Computed values

crystal, symmetry, case, theory, remark, substitution energy E_sub [eV]
orthorhombic ordered Ge0.25Sn0.75O2, "Immm, no. 71", "P substitutional on O (site 3 of 3), site fraction 1/16", r2SCAN+rVV10, doubtful: it includes the strain energy of another functional's geometry, 6.62